Simulation summary

crystal & symmetry & system & theory & remark & result \\
\hline
tetragonal AlAu2BSe4 & I-4, tetragonal & - & HSE06 & doubtful & hole effective mass mh* harmonically averaged over directions 0.684 m₀ \\
Ta3MoCo2Cu2 & P4mm & - & r2SCAN & - & calculated energy gap 0.00 eV \\
rhombohedral ordered Hg0.4Cd0.6Te & R3m, rhombohedral & +2% (11-20) biaxial strain & r2SCAN & - & strain energy per atom 5.439 meV/atom; mean in-plane stress σ∥ (positive = tensile) 1.295 GPa \\
rhombohedral Br6CsTc & R-3m, rhombohedral & - & r2SCAN & - & cell volume per atom 35.3 Å³/atom \\
Hf2Zr2SSe7 & P3m1 & - & HSE06 & - & calculated energy gap 0.99 eV \\
AuCu2GaTe4 & Amm2 & - & r2SCAN-L & - & density of electronic states g(E) within roughly 0.4 eV on either side of the Fermi level 0.454 states/eV per atom \\
tetragonal Ge2NbPt2 & I4/mmm, tetragonal & - & HSE06 & without LO-TO splitting & highest phonon wavenumber at q = 0 (without LO–TO splitting) 344 cm-1 \\
T-gadolinium orthotantalate & - & - & HSE06 & - & hole effective mass mh* harmonically averaged over directions 1.916 m₀; largest on-site spin moment 6.946 μB \\